Computed values

compound  system  functional  remark  result
amorphous SiO2 with 4.1 OH per nm²  reaction O-H* + Ru(tmm)(CO)3 → O-Ru(CO)3(tmm·H)* (Ru(tmm)(CO)3 = tricarbonyl(trimethylenemethane)ruthenium) at a full inhibitor layer of 2,2,6,6-tetramethyl-3,5-heptanedione (enol) (bound by Hthd + OH* → C11H19O2* + H2O; 1.4 per nm²), 1.45 nm² cell, gas at 10 Pa  transition-state theory on rev-vdW-DF2//r2SCAN+rVV10  not checked against measurements; an unconfirmed saddle; one patch of a glass that a learned potential made; the product can fall back, so it assumes a further step that takes 1 s; the reference layer relaxed to a lower form; the slab has a lower form; with estimated vibrations  log10 of the net rate per site in s⁻¹, ignoring competing reactions (150 °C) -24.6; log10 of the net rate per site in s⁻¹, ignoring competing reactions (250 °C) -22.6; log10 of the net rate per site in s⁻¹, ignoring competing reactions (350 °C) -21.3
bare Ru(0001)  reaction HfCp(NMe2)3 → Hf(C5H5)(NMe2)2* + NMe2* (HfCp(NMe2)3 = (cyclopentadienyl)tris(dimethylamido)hafnium) at a full inhibitor layer of butanal (bound by butanal → C4H7O* + ½ H2; 3.8 per nm²), less one molecule per cell,, 1.57 nm² cell, gas at 10 Pa  transition-state theory on optB88-vdW//r2SCAN+rVV10  not checked against measurements; from a constrained structure, not a true saddle; the inhibitors move aside, over an unknown barrier; the product can fall back, so it assumes a further step that takes 1 s; the top may be a constrained point on the way into the layer; with estimated vibrations  log10 of the net rate per site in s⁻¹, ignoring competing reactions (150 °C) -6.1; log10 of the net rate per site in s⁻¹, ignoring competing reactions (250 °C) -7.0; log10 of the net rate per site in s⁻¹, ignoring competing reactions (350 °C) -9.1
amorphous HfO2 film surface with an areal OH density of 6.7/nm²  reaction Hf(NEtMe)4 → HfC12H32N4(H)* (in which the surface's O-H bond parts, with what it took from the surface in brackets; Hf(NEtMe)4 = tetrakis(ethylmethylamido)hafnium) at a full inhibitor layer of acetylacetone (enol) (bound by Hacac + OH* → C5H7O2* + H2O; 3.3 per nm²), less one molecule per cell,, 1.19 nm² supercell, gas pressure 10 Pa  transition-state theory on optB88-vdW//r2SCAN+rVV10  not checked against measurements; a product has no bond to the surface, and might desorb; crowded by its periodic images; one patch of a glass that a learned potential made; the product can fall back, so it assumes a further step that takes 1 s; with estimated vibrations  log10 of the net rate per site in s⁻¹, ignoring competing reactions (150 °C) -18.1; log10 of the net rate per site in s⁻¹, ignoring competing reactions (250 °C) -18.5; log10 of the net rate per site in s⁻¹, ignoring competing reactions (350 °C) -18.8
NH2/NH-terminated amorphous Si3N4 (4.3 NH2/nm², 4.3 NH/nm²)  reaction OctPO3H2 → C8H18O3P* + H* (by O-H scission, opening one of the surface's Si-N bonds; OctPO3H2 = octylphosphonic acid), 2.33 nm² supercell, gas pressure 10 Pa  transition-state theory on HSE06-D3(BJ)//r2SCAN+rVV10  r2SCAN+rVV10 missed its lab check on sticking probabilities; a higher saddle may lie on the way; its edge-sharing tetrahedra may be unusually reactive; one patch of a glass that a learned potential made; the product can fall back, so it assumes a further step that takes 1 s; the slab has a lower form  log10 of the net rate per site in s⁻¹, ignoring competing reactions (150 °C) 0.8; log10 of the net rate per site in s⁻¹, ignoring competing reactions (250 °C) 0.8; log10 of the net rate per site in s⁻¹, ignoring competing reactions (350 °C) -0.4; log10 of the net rate per site in s⁻¹, ignoring competing reactions (450 °C) -2.7
amorphous Al2O3 film surface with an areal OH density of 7.2/nm²  reaction acetone → acetone* (bound by its C and its O), 1.11 nm² supercell, gas pressure 10 Pa  transition-state theory on ωB97M-V//r2SCAN+rVV10  r2SCAN+rVV10 missed its lab check on sticking probabilities; a lower path may exist; includes a surface proton's move; one patch of a glass that a learned potential made; the product can fall back, so it assumes a further step that takes 1 s; the slab has a lower form  log10 of the net rate per site in s⁻¹, ignoring competing reactions (150 °C) -7.1; log10 of the net rate per site in s⁻¹, ignoring competing reactions (250 °C) -8.7; log10 of the net rate per site in s⁻¹, ignoring competing reactions (350 °C) -9.7; log10 of the net rate per site in s⁻¹, ignoring competing reactions (450 °C) -10.5
bare Mo(110)  reaction Mo(PhEt)2 → Mo(PhEt)* + PhEt* (Mo(PhEt)2 = bis(ethylbenzene)molybdenum) at a full inhibitor layer of butanethiol (bound by BuSH → C4H9S* + ½ H2; 5.9 per nm²), 1.54 nm² cell, gas at 10 Pa  transition-state theory on r2SCAN+rVV10  not checked against measurements; a structure isn't fully relaxed; a surface atom is drawn up, over an unknown barrier; from a constrained structure, not a true saddle; the final products' energy is unknown; the top may be a constrained point on the way into the layer; with estimated vibrations  log10 of the net rate per site in s⁻¹, ignoring competing reactions (150 °C) -109.0; log10 of the net rate per site in s⁻¹, ignoring competing reactions (250 °C) -88.6; log10 of the net rate per site in s⁻¹, ignoring competing reactions (350 °C) -74.7
bare TiN(100)  reaction SiMe2(nBu)(NMe2) → SiMe2(nBu)* + NMe2* (SiMe2(nBu)(NMe2) = butyl(dimethylamino)dimethylsilane), 1.16 nm² cell, gas at 10 Pa  transition-state theory on r2SCAN+rVV10  this method missed its lab check on sticking probabilities; crowded by its periodic images; the product can fall back, so it assumes a further step that takes 1 s; with estimated vibrations  log10 of the net rate per site in s⁻¹, ignoring competing reactions (150 °C) -10.6; log10 of the net rate per site in s⁻¹, ignoring competing reactions (250 °C) -11.0; log10 of the net rate per site in s⁻¹, ignoring competing reactions (350 °C) -12.1; log10 of the net rate per site in s⁻¹, ignoring competing reactions (450 °C) -12.8
bare W(110)  reaction Ta(NMe2)5 → Ta(NMe2)4* + NMe2* (Ta(NMe2)5 = pentakis(dimethylamido)tantalum) at a full inhibitor layer of acetic acid (bound by AcOH → C2H3O2* + ½ H2; 7.4 per nm²), 1.48 nm² cell, gas at 10 Pa  transition-state theory on rev-vdW-DF2//r2SCAN+rVV10  not checked against measurements; a surface atom is drawn up, over an unknown barrier; from a constrained structure, not a true saddle; the final products' energy is unknown; the inhibitors move aside, over an unknown barrier; with estimated vibrations  log10 of the net rate per site in s⁻¹, ignoring competing reactions (150 °C) -90.7; log10 of the net rate per site in s⁻¹, ignoring competing reactions (250 °C) -74.6; log10 of the net rate per site in s⁻¹, ignoring competing reactions (350 °C) -63.6